Compound	System	Functional	Remark	Log10 of the equilibrium constant at 25 °C
[MoO4]²⁻(aq) + C3H4O4(aq) ⇌ [MoO3(C3H2O4)(H2O)]²⁻(aq)	ligand, in any protonation state: malonate	LC-ωPBE-D3(BJ)/SMD//B3LYP-D4 with no outer waters	not checked against measurements, and ωB97M-V/SMD's mean absolute error on binding constants is 8.1 log units	4.7